Simulation summary

amorphous Al2O3 with 7.2 F per nm², reaction Al* + 3 F* + H(Me2amd)(g) → Al vacancy + AlF2(Me2amd)(g) + HF(g) (Me2amd = N,N'-dimethylacetamidinate) at a top Al atom (originally bonded to 2 O and 2 F), 1.11 nm² cell by ωB97M-V//r²SCAN+rVV10 (remark: r2SCAN+rVV10 missed its lab check on which materials etch; one patch of a glass that a learned potential made; the surface is metastable, as it has a lower form) → net reaction energy per atom removed 2.76 eV
(100) facet of HfF4, reaction Hf* + 4 F* + 2 Hhfac(g) → Hf vacancy + HfF2(hfac)2(g) + 2 HF(g) at a top Hf atom (originally bonded to 6 F), periodic surface cell, 1.52 nm² in area by RPBE//r²SCAN+rVV10 (remark: r2SCAN+rVV10 missed its lab check on which materials etch) → net reaction energy per atom removed 1.13 eV
ZnO(s) (P63mc), etch reaction ZnO(s) + 2 HCl(g) + 2 NH3(g) → ZnCl2(NH3)2(g) + H2O(g) by ωB97M-V//r²SCAN+rVV10 (remark: only r2SCAN+rVV10 has a lab check's verdict) → net reaction energy per atom removed -1.74 eV
non-crystalline HfF4, reaction Hf* + 4 F* + Si(CH3)3(OCH3)(g) → Hf vacancy + HfF3(OCH3)(g) + SiF(CH3)3(g) at a top Hf atom (originally bonded to 6 F), periodic surface cell, 1.39 nm² in area by ωB97M-V//r²SCAN+rVV10 (remark: r2SCAN+rVV10 missed its lab check on which materials etch; one site of one small amorphous model) → net reaction energy per atom removed 2.87 eV